DFT results

## Mg2CdZn2Se5 in No. 5, temperature: 300
r²SCAN results
lattice thermal conductivity along [001] at 300 K obtained by solving the BTE with r2SCAN force constants: 6.98 W/m·K

## Ca2ScNbO6 in No. 14, temperature: 300
r²SCAN results
lattice thermal conductivity along [001] at 300 K obtained by solving the BTE with r2SCAN force constants: 4.98 W/m·K

## Ag2MgGeO4 in No. 7, temperature: 300
r²SCAN results
lattice thermal conductivity along [001] at 300 K obtained by solving the BTE with r2SCAN force constants: 0.82 W/m·K

## GaAl2N3 in Cm, temperature: 300, grain: 100
r²SCAN results
lattice thermal conductivity along [001] at 300 K obtained by solving the BTE with r2SCAN force constants: 116.33 W/m·K

## MgZn3O4 in Pmn21, temperature: 300
r²SCAN results
lattice thermal conductivity along [001] at 300 K obtained by solving the BTE with r2SCAN force constants: 30.19 W/m·K

## AlSiCN in No. 26, temperature: 300, grain: 20
r²SCAN results
lattice thermal conductivity along [001] at 300 K obtained by solving the BTE with r2SCAN force constants: 198.04 W/m·K

## HgCd4Te5 in No. 82, temperature: 300
r2SCAN+rVV10 results
lattice thermal conductivity along [001] at 300 K obtained by solving the BTE with r2SCAN force constants: 1.26 W/m·K

## ScGaO3 in No. 12, temperature: 300
r²SCAN results
lattice thermal conductivity along [001] at 300 K obtained by solving the BTE with r2SCAN force constants: 18.37 W/m·K

## HfSnO4 in No. 13, temperature: 300
r²SCAN results
lattice thermal conductivity along [001] at 300 K obtained by solving the BTE with r2SCAN force constants: 17.97 W/m·K

## In4Se3S in No. 8, temperature: 300
r2SCAN+rVV10 results
lattice thermal conductivity along [001] at 300 K obtained by solving the BTE with r2SCAN force constants: 9.39 W/m·K

## Mg5CdO6 in No. 164, temperature: 300
r²SCAN results
lattice thermal conductivity along [001] at 300 K obtained by solving the BTE with r2SCAN force constants: 6.87 W/m·K

## Cu2ZnSiTe4 in I-4, temperature: 300, grain: 50
r²SCAN results
lattice thermal conductivity along [001] at 300 K obtained by solving the BTE with r2SCAN force constants: 7.72 W/m·K
fraction of bulk lattice thermal conductivity retained at a grain size of 50 nm at 300 K (r2SCAN): 35.5 %

## ZnBeTe2 in No. 122, temperature: 300
r²SCAN results
lattice thermal conductivity along [001] at 300 K obtained by solving the BTE with r2SCAN force constants: 15.02 W/m·K

## chalcopyrite CuGaSe2 in No. 122, temperature: 300
r2SCAN+rVV10 results
lattice thermal conductivity along [001] at 300 K obtained by solving the BTE with r2SCAN force constants: 9.67 W/m·K

## CaSiTeO6 in No. 149, temperature: 300
r²SCAN results
lattice thermal conductivity along [001] at 300 K obtained by solving the BTE with r2SCAN force constants: 6.18 W/m·K

## MgZnTeSe in Pca21, temperature: 300
r²SCAN results
lattice thermal conductivity along [001] at 300 K obtained by solving the BTE with r2SCAN force constants: 9.98 W/m·K